Simulation summary

Within r2SCAN + dilute-defect thermodynamics, calcium monosilicide in No. 63 (Ca-rich by 0.2 at.%) (remark: this method missed its lab check on diffusion in compounds; a lower path may exist; uses lower magnetic states in which it wasn't relaxed) is found to have an effective diffusion activation energy along [100] at 300 °C, Si vacancy mechanism, sum of formation and migration energies of 3.62 eV, a Q_eff ∥ a (300 °C, Ca antisite-vacancy pair, formation + migration) of 2.43 eV, a Q_eff ∥ a (300 °C, Si antisite-vacancy pair, formation + migration) of 8.52 eV, a total effective activation energy along a for diffusion by vacancy pairs (divacancies) at 300 °C, formation plus migration of 4.68 eV and an E_a,eff(Si_i, ∥a, 300 °C), formation plus migration of 4.52 eV.
zirconium disilicide in No. 63 (Zr-rich by 0.2 at.%) was studied in r2SCAN + dilute-defect thermodynamics (remark: this method missed its lab check on diffusion in compounds), where its E_a,eff for V_Si-mediated diffusion along [001] at 300 °C (formation + migration) equals 0.37 eV, its Arrhenius activation energy of D_c for the Zr antisite-vacancy pair at 300 °C, including defect formation and migration equals 2.03 eV and its effective activation energy of Si interstitial diffusion along the c axis at 300 °C (formation + migration) equals 4.98 eV.
niobium disilicide in No. 180 (Si-rich by 0.2 at.%) was studied in r2SCAN + dilute-defect thermodynamics (remark: this method missed its lab check on diffusion in compounds), where its effective activation energy for Si-vacancy-mediated diffusion in the basal plane at 300 °C (formation + migration) equals 3.99 eV and its basal-plane apparent activation energy for diffusion by the Si interstitial mechanism at 300 °C, formation plus migration equals 2.64 eV.
pentatungsten trisilicide in No. 140 (Si-rich by 0.2 at.%) was studied in PBEsol + dilute-defect thermodynamics (remark: the same calculation in r2SCAN missed its lab check on diffusion in compounds), where its E_a,eff for V_Si-mediated diffusion along [001] at 300 °C (formation + migration) equals 2.98 eV, its E_a,eff for V_W-mediated diffusion along [001] at 300 °C (formation + migration) equals 2.81 eV and its effective activation energy of Si interstitial diffusion along the c axis at 300 °C (formation + migration) equals 4.34 eV.
rhodium silicide in No. 62 (Si-rich by 0.2 at.%) was studied in RPBE + dilute-defect thermodynamics (remark: the same calculation in r2SCAN missed its lab check on diffusion in compounds), where its E_a,eff for V_Si-mediated diffusion along [001] at 300 °C (formation + migration) equals 4.87 eV and its effective activation energy of Si interstitial diffusion along the c axis at 300 °C (formation + migration) equals 1.81 eV.
diplatinum silicide in No. 139 (Pt-rich by 0.2 at.%) was studied in r2SCAN + dilute-defect thermodynamics (remark: this method missed its lab check on diffusion in compounds; a lower path may exist), where its effective activation energy for Si-vacancy-mediated diffusion in the basal plane at 300 °C (formation + migration) equals 3.05 eV, its E_a = E_f + E_m for diffusion in the ab plane mediated by Pt antisite-vacancy pairs at 300 °C, effective value equals 3.72 eV and its E_a = E_f + E_m for diffusion in the ab plane mediated by Si antisite-vacancy pairs at 300 °C, effective value equals 6.72 eV.
Within RPBE + dilute-defect thermodynamics, HfSi2 in Cmcm (0.2 at.% excess Si) (remark: the same calculation in r2SCAN missed its lab check on diffusion in compounds) is found to have an E_a,eff for V_Si-mediated diffusion along [001] at 300 °C (formation + migration) of 1.17 eV, an Arrhenius activation energy of D_c for the Hf antisite-vacancy pair at 300 °C, including defect formation and migration of 5.88 eV and an effective activation energy of Si interstitial diffusion along the c axis at 300 °C (formation + migration) of 3.72 eV.
palladium silicide in No. 189 (Si-rich by 0.2 at.%) was studied in RPBE + dilute-defect thermodynamics (remark: the same calculation in r2SCAN missed its lab check on diffusion in compounds; a lower path may exist; the crystal distorts easily, so it may depend on the cell), where its effective activation energy for Si-vacancy-mediated diffusion in the basal plane at 300 °C (formation + migration) equals 3.65 eV, its E_a = E_f + E_m for diffusion in the ab plane mediated by Si antisite-vacancy pairs at 300 °C, effective value equals 2.14 eV and its basal-plane apparent activation energy for diffusion by the Si interstitial mechanism at 300 °C, formation plus migration equals 2.88 eV.
Within PBEsol + dilute-defect thermodynamics, nickel monosilicide in No. 62 (Ni-rich by 0.2 at.%) (remark: the same calculation in r2SCAN missed its lab check on diffusion in compounds) is found to have an E_a,eff for V_Si-mediated diffusion along [001] at 300 °C (formation + migration) of 2.30 eV, an effective activation energy of Ni interstitial diffusion along the c axis at 300 °C (formation + migration) of 2.43 eV and an effective activation energy of Si interstitial diffusion along the c axis at 300 °C (formation + migration) of 4.86 eV.
Within PBEsol + dilute-defect thermodynamics, zirconium monosilicide in No. 63 (Zr-rich by 0.2 at.%) (remark: the same calculation in r2SCAN missed its lab check on diffusion in compounds) is found to have an E_a,eff for V_Si-mediated diffusion along [001] at 300 °C (formation + migration) of 1.21 eV, an Arrhenius activation energy of D_c for the Zr antisite-vacancy pair at 300 °C, including defect formation and migration of 2.55 eV, an effective activation energy for divacancy-mediated diffusion along the c axis at 300 °C (formation + migration) of 6.18 eV and an effective activation energy of Si interstitial diffusion along the c axis at 300 °C (formation + migration) of 8.38 eV.
pentatitanium trisilicide in No. 193 (Si-rich by 0.2 at.%) was studied in PBEsol + dilute-defect thermodynamics (remark: the same calculation in r2SCAN missed its lab check on diffusion in compounds), where its E_a,eff for V_Si-mediated diffusion along [001] at 300 °C (formation + migration) equals 5.80 eV, its E_a,eff for V_Ti-mediated diffusion along [001] at 300 °C (formation + migration) equals 3.56 eV, its Arrhenius activation energy of D_c for the Ti antisite-vacancy pair at 300 °C, including defect formation and migration equals 9.32 eV, its effective activation energy for divacancy-mediated diffusion along the c axis at 300 °C (formation + migration) equals 6.07 eV, its effective activation energy of Si interstitial diffusion along the c axis at 300 °C (formation + migration) equals 2.50 eV and its effective activation energy of Ti interstitial diffusion along the c axis at 300 °C (formation + migration) equals 3.92 eV.
Within RPBE + dilute-defect thermodynamics, dizirconium silicide in No. 140 (Zr-rich by 0.2 at.%) (remark: the same calculation in r2SCAN missed its lab check on diffusion in compounds; a lower path may exist) is found to have an effective activation energy for Si-vacancy-mediated diffusion in the basal plane at 300 °C (formation + migration) of 5.53 eV, an E_a = E_f + E_m for diffusion in the ab plane mediated by Si antisite-vacancy pairs at 300 °C, effective value of 11.29 eV, an E_a = E_f + E_m for diffusion in the ab plane mediated by Zr antisite-vacancy pairs at 300 °C, effective value of 4.84 eV, an effective activation energy for divacancy-mediated diffusion in the basal plane at 300 °C (formation + migration) of 5.73 eV, a basal-plane apparent activation energy for diffusion by the Si interstitial mechanism at 300 °C, formation plus migration of 7.11 eV and a basal-plane apparent activation energy for diffusion by the Zr interstitial mechanism at 300 °C, formation plus migration of 5.26 eV.
Hf2Si in I4/mcm (0.2 at.% excess Hf) was studied in PBEsol + dilute-defect thermodynamics (remark: the same calculation in r2SCAN missed its lab check on diffusion in compounds; a lower path may exist), where its effective activation energy for Si-vacancy-mediated diffusion in the basal plane at 300 °C (formation + migration) equals 6.85 eV, its E_a = E_f + E_m for diffusion in the ab plane mediated by Hf antisite-vacancy pairs at 300 °C, effective value equals 5.71 eV, its E_a = E_f + E_m for diffusion in the ab plane mediated by Si antisite-vacancy pairs at 300 °C, effective value equals 12.65 eV, its effective activation energy for divacancy-mediated diffusion in the basal plane at 300 °C (formation + migration) equals 6.48 eV, its basal-plane apparent activation energy for diffusion by the Hf interstitial mechanism at 300 °C, formation plus migration equals 6.12 eV and its basal-plane apparent activation energy for diffusion by the Si interstitial mechanism at 300 °C, formation plus migration equals 8.24 eV.
Within PBEsol + dilute-defect thermodynamics, iridium monosilicide in No. 62 (Ir-rich by 0.2 at.%) (remark: the same calculation in r2SCAN missed its lab check on diffusion in compounds; the perfect crystal would probably distort at 0 K; the crystal distorts easily, so it may depend on the cell; may not be converged with the cell's size) is found to have a Q_eff for Si vacancy-mediated diffusion, ∥ b, 300 °C (E_f + E_m) of 2.31 eV, an effective activation energy for diffusion along b via the Ir antisite-vacancy pair at 300 °C (formation + migration) of 1.48 eV, an effective Arrhenius activation energy at 300 °C for interstitial diffusion of Ir along [010], defect formation included of 2.67 eV and an effective Arrhenius activation energy at 300 °C for interstitial diffusion of Si along [010], defect formation included of 4.40 eV.
Within PBEsol + dilute-defect thermodynamics, titanium disilicide in No. 70 (Si-rich by 0.2 at.%, a < b < c) (remark: the same calculation in r2SCAN missed its lab check on diffusion in compounds) is found to have a Q_eff for Si vacancy-mediated diffusion, ∥ b, 300 °C (E_f + E_m) of 4.16 eV, a Q_eff for Ti vacancy-mediated diffusion, ∥ b, 300 °C (E_f + E_m) of 4.48 eV, an effective Arrhenius activation energy at 300 °C for interstitial diffusion of Si along [010], defect formation included of 1.89 eV and an effective Arrhenius activation energy at 300 °C for interstitial diffusion of Ti along [010], defect formation included of 7.01 eV.
Within RPBE + dilute-defect thermodynamics, VSi2 in P6222 (0.2 at.% excess Si) (remark: the same calculation in r2SCAN missed its lab check on diffusion in compounds) is found to have an effective activation energy for Si-vacancy-mediated diffusion in the basal plane at 300 °C (formation + migration) of 3.42 eV and a basal-plane apparent activation energy for diffusion by the Si interstitial mechanism at 300 °C, formation plus migration of 4.12 eV.
tantalum disilicide in No. 180 (Ta-rich by 0.2 at.%) was studied in RPBE + dilute-defect thermodynamics (remark: the same calculation in r2SCAN missed its lab check on diffusion in compounds), where its E_a,eff for V_Si-mediated diffusion along [001] at 300 °C (formation + migration) equals 1.69 eV, its Arrhenius activation energy of D_c for the Ta antisite-vacancy pair at 300 °C, including defect formation and migration equals 1.58 eV and its effective activation energy of Si interstitial diffusion along the c axis at 300 °C (formation + migration) equals 5.39 eV.